1. AlN (P63mc) at a doping level of 3.0×10²¹ cm⁻³ (6.25% substitution of N by Te), neutral dopants in a periodic supercell, undoped r2SCAN lattice parameters, without SOC: r2SCAN (remark: not checked against measurements; the structure may be peculiar to so small a cell) energy of the lowest majority-spin VBM-derived level relative to the undoped VBM -0.909 eV, spectral weight of the lowest component of the split valence band maximum in the majority-spin channel 33 %, ΔE$_{VBM}$ (doped − undoped, 2nd-lowest sublevel, maj. spin) 0.447 eV, share of the valence-band-edge spectral weight in its second-lowest split component (majority spin) 58 %
2. ZnO in the P63mc structure containing 5.9×10²⁰ tantalum impurities per cubic centimeter on 1.39% of the zinc lattice positions, neutral dopants in a periodic supercell, lattice constants fixed at the undoped r2SCAN values, 3m site symmetry, without SOC: LAK on r²SCAN geometries (remark: not checked against measurements; another form is close in energy, and other methods may prefer it) doping-induced shift of the lowest VBM-derived level -0.301 eV, spectral weight w of the lowest-lying state split from the VB edge 16 %, ΔE on doping of the 2nd-lowest split VBM level 0.038 eV, spectral weight carried by the second-lowest component of the split valence band maximum 73 %
3. ZnO (P63mc) at a doping level of 2.6×10²¹ cm⁻³ (6.25% substitution of Zn by Pb), neutral dopants in a periodic supercell, undoped r2SCAN lattice parameters, without SOC: r2SCAN (remark: not checked against measurements) doping-induced shift of the lowest VBM-derived level -0.501 eV, spectral weight w of the lowest-lying state split from the VB edge 8 %, ΔE on doping of the 2nd-lowest split VBM level 0.069 eV, spectral weight carried by the second-lowest component of the split valence band maximum 77 %
4. Si$_{3}$Ge in the P-4m2 structure with 6.25% substitution of Ge by V (7.5×10²⁰ cm⁻³), chemically ordered alloy, periodic neutral impurities, r2SCAN lattice of the undoped host, spin-orbit coupling neglected: HSE06 on r²SCAN geometries (remark: not checked against measurements) energy of the lowest majority-spin VBM-derived level relative to the undoped VBM -0.242 eV, spectral weight of the lowest component of the split valence band maximum in the majority-spin channel 79 %, ΔE$_{VBM}$ (doped − undoped, 2nd-lowest sublevel, maj. spin) 1.319 eV, share of the valence-band-edge spectral weight in its second-lowest split component (majority spin) 11 %
5. BAs (F-43m) with Cd on 6.25% of the B sites (2.3×10²¹ cm⁻³), periodic array of neutral dopants, at the undoped r2SCAN lattice, no spin-orbit coupling: LAK on r²SCAN geometries (remark: not checked against measurements; its carriers are neither clearly free nor bound; the valence band edge is ill-defined) doping-induced shift of the lowest VBM-derived level -1.111 eV, spectral weight w of the lowest-lying state split from the VB edge 28 %, ΔE on doping of the 2nd-lowest split VBM level 0.624 eV, spectral weight carried by the second-lowest component of the split valence band maximum 65 %